Se for Ge in plane 1 (site 7, with 3 Ti, 2 Ge and 1 Si as neighbours) at a contact of amorphous Ti0.50(Si,Ge)0.50 on Si0.5Ge0.5, wide sample 3 by r2SCAN (VASP, unrelaxed) => E_seg (bulk → site) -2.11 eV, ΔΦBn -0.0797 eV
Sn-doped a-Ti0.62Si0.38/Si contact (sample 2, dopant on Si site 8 in the film, coordination 8 Ti + 1 Si) by r2SCAN (VASP, relaxed, k points: 4, spin orbit: False) => E_seg (bulk → site) 0.73 eV, ΔΦBn 0.0444 eV, V_doped − V_undoped 5.23 Å³
In for Si in plane 3 (site 1, with 2 Ge and 2 Si as neighbours) at a contact of amorphous Ti0.50(Si,Ge)0.50 on Si0.5Ge0.5, wide sample 1 by r2SCAN (VASP, relaxed, force limit: 0.01, spin orbit: False) => E_seg (bulk → site) -0.179 eV, ΔΦBn 0.210 eV, V_doped − V_undoped 7.18 Å³
P-doped a-Ni0.50Si0.50/Si contact (sample 3, dopant on Si site 1 in the film, coordination 1 Ni + 3 Si) by HSE06 + SOC => E_seg (bulk → site) -1.07 eV, ΔΦBn -0.114 eV
sample 1 of Si0.5Ge0.5 contacted by amorphous Ti0.62(Si,Ge)0.38 with the Si atom at site 1 of plane 4 (adjacent to 2 Ge and 2 Si) replaced by P by HSE06 + SOC => E_seg (bulk → site) -0.671 eV, ΔΦBn -0.812 eV
sample 12 of Si0.5Ge0.5 contacted by amorphous Ti0.50(Si,Ge)0.50 with the Si atom at site 2 of plane 2 (adjacent to 2 Ge and 2 Si) replaced by As by r2SCAN (VASP, relaxed) => E_seg (bulk → site) -0.674 eV, ΔΦBn -0.594 eV, V_doped − V_undoped 3.70 Å³
substitutional Sn on Si site 1 of plane 4, with 4 Si nearest neighbors, in sample 4 of an amorphous Hf0.50Si0.50 contact to Si by r2SCAN (VASP, relaxed, force limit: 0.01) => E_seg (bulk → site) 0.161 eV, ΔΦBn 0.000731 eV, V_doped − V_undoped 7.38 Å³
S_Si in the film at the a-Ti0.50Si0.50/Si interface (wide sample 8, site 3, coordination: 6 Ti, 1 Si) by r2SCAN (VASP, relaxed) => E_seg (bulk → site) -3.39 eV, ΔΦBn -0.00357 eV, V_doped − V_undoped -0.180 Å³
substitutional In on Si site 1 of plane 5, with 4 Si nearest neighbors, in sample 4 of an amorphous Mo0.33Si0.67 contact to Si by HSE06 + SOC => E_seg (bulk → site) -0.258 eV, ΔΦBn 0.230 eV
Sb for Si in plane 1 (site 1, with 3 Ti, 2 Ge and 1 Si as neighbours) at a contact of amorphous Ti0.62(Si,Ge)0.38 on Si0.5Ge0.5, sample 3 by HSE06 + SOC => E_seg (bulk → site) -1.48 eV, ΔΦBn -0.0393 eV
Si-site Sb at the junction of amorphous Ti0.50Si0.50 with Si (sample no. 14, layer 1, site no. 2, local environment: 4 Ti, 3 Si) by PET-MAD (a learned potential, unrelaxed) => E_seg (bulk → site) 0.245 eV
Ge-site Se at the junction of amorphous Ti0.50Ge0.50 with Ge (sample no. 1, layer 2, site no. 3, local environment: 1 Ti, 4 Ge) by HSE06 + SOC => E_seg (bulk → site) -1.97 eV, ΔΦBn -0.336 eV
S for Ge in plane 4 (site 4, with 3 Ge and 1 Si as neighbours) at a contact of amorphous Ti0.50(Si,Ge)0.50 on Si0.5Ge0.5, sample 2 by r2SCAN (VASP, relaxed) => E_seg (bulk → site) -0.464 eV, ΔΦBn -0.352 eV, V_doped − V_undoped 3.17 Å³
C for Si in the film (site 2, with 3 Ni and 2 Si as neighbours) at a contact of amorphous Ni0.50Si0.50 on Si, sample 3 by r2SCAN (VASP, relaxed) => E_seg (bulk → site) 1.50 eV, ΔΦBn -0.0951 eV, V_doped − V_undoped -6.40 Å³
B for Ge in plane 2 (site 5, with 3 Ge and 1 Si as neighbours) at a contact of amorphous Ti0.50(Si,Ge)0.50 on Si0.5Ge0.5, wide sample 9 by r2SCAN (VASP, relaxed) => E_seg (bulk → site) 0.275 eV, ΔΦBn 0.172 eV, V_doped − V_undoped -12.6 Å³
Ga for Si in plane 3 (site 3, with 4 Si as neighbours) at a contact of amorphous Ti0.50Si0.50 on Si, sample 14 by PET-MAD (a learned potential, unrelaxed) => E_seg (bulk → site) -0.479 eV
Ga for Si in the film (site 10, with 5 Pt as neighbours) at a contact of amorphous Pt0.50Si0.50 on Si, sample 3 by HSE06 + SOC => E_seg (bulk → site) -1.37 eV, ΔΦBn 0.00265 eV
B-doped a-Ti0.33Si0.67/Si contact (sample 4, dopant on Si site 11 in the film, coordination 5 Ti + 3 Si) by r2SCAN (VASP, relaxed, force limit: 0.01) => E_seg (bulk → site) -0.703 eV, ΔΦBn -0.212 eV, V_doped − V_undoped -0.725 Å³
As for Si in the film (site 11, with 4 Ti and 3 Si as neighbours) at a contact of amorphous Ti0.50Si0.50 on Si, wide sample 5 by r2SCAN (VASP, relaxed) => E_seg (bulk → site) -0.397 eV, ΔΦBn 0.0107 eV, V_doped − V_undoped 3.77 Å³
Si-site P at the junction of amorphous Ti0.50Si0.50 with Si (sample no. 7, layer 1, site no. 1, local environment: 3 Ti, 3 Si) by PET-MAD (a learned potential, unrelaxed) => E_seg (bulk → site) -0.579 eV
substitutional C on Si site 1 of plane 3, with 4 Si nearest neighbors, in sample 3 of an amorphous Zr0.50Si0.50 contact to Si by r2SCAN (VASP, relaxed) => E_seg (bulk → site) -0.134 eV, ΔΦBn 0.0588 eV, V_doped − V_undoped -11.6 Å³
Si-site In at the junction of amorphous Co0.50Si0.50 with Si (sample no. 1, layer 1, site no. 2, local environment: 3 Co, 4 Si) by r2SCAN (our DFT code, on VASP's structure) => E_seg (bulk → site) -0.734 eV, ΔΦBn -0.0146 eV
Si-site Se at the junction of amorphous Co0.50Si0.50 with Si (sample no. 2, layer 2, site no. 4, local environment: 1 Co, 4 Si) by PET-MAD (a learned potential, unrelaxed) => E_seg (bulk → site) -0.946 eV
Ga for Si in the film (site 10, with 7 Ni and 2 Si as neighbours) at a contact of amorphous Ni0.50Si0.50 on Si, sample 3 by r2SCAN (VASP, relaxed, force limit: 0.01) => E_seg (bulk → site) -0.738 eV, ΔΦBn 0.0219 eV, V_doped − V_undoped 1.23 Å³